DFT results

We ran PBEsol on the band of the antisymmetric Si-O stretch of O bonded to two Si (one mode per cell) at the reacting site after the step O-H* + SiMe3(NMe2) → O-SiMe3* + HNMe2 on OH-terminated α-cristobalite SiO2(101) with 4.9 single Si-OH groups per nm² (1.6 nm² cell) (remark: the product may have lower forms) and found that its mean length of the bonds involved in the stretch is 1.633 angstrom.